DFT results

[r²SCAN+rVV10] defect chalcopyrite ZnGa2Te4: electron DOS mass m_de = 0.40 m0, effective density of states in the conduction band at 300 K = 6.3e+18 cm⁻³, splitting between the lowest and second-lowest conduction bands = 0.06 eV, hole mass = 0.50 m0, hole DOS effective mass = 1.3 m0, effective density of states at the valence band edge at 300 K = 3.7e+19 cm⁻³